Computed values

PET-OMat-S (machine-learned potential) predicts that Cd2SnSiP4 (I-4) has a shear modulus (Hill average) of 33.05 GPa, a Young's modulus (Hill average) of 84.39 GPa, an elastic constant C11 of 93.69 GPa, an elastic constant C12 of 45.29 GPa, an elastic constant C13 of 50.08 GPa and an elastic constant C33 of 88.18 GPa.